First-principles data

We ran Meep, on r2SCAN+rVV10 on InBi (space group Fm-3m) and found that its wire grid polarizer contrast ratio at 193 nm is 9.9 dB and its WGP transmittance at 193 nm is 27 %.
Experiment gives CaWO4 (I41/a) a thermal conductivity of 4.6 W/(m K) (single crystal). When CaWO4 (space group I41/a) is calculated with Boltzmann equation in r2SCAN, the relative coherence contribution to the lattice thermal conductivity at 300 K (r2SCAN) is 12.76 %, the lattice thermal conductivity anisotropy ratio κ_max/κ_min at 300 K (BTE, r2SCAN) is 1.11, the lowest directional κL at 300 K (r2SCAN, phonon BTE) is 2.64 W/(m K), the mean fractional phonon linewidth ⟨Γ/ω⟩ at T = 300 K from r²SCAN is 2.7 % and the Tr(κL)/3 at 300 K from DFT (r2SCAN) and the Boltzmann transport equation is 2.83 W/(m K).
When orthorhombic MgSiN2 (space group Pna21) is calculated with strained cells' levels (r2SCAN, without spin-orbit coupling), the electron deformation potential is 6.1 eV.
When ZnHf₂N (space group P6₃/mmc) is calculated with r2SCAN meta-GGA, the E_f is -1.06 eV atom⁻¹.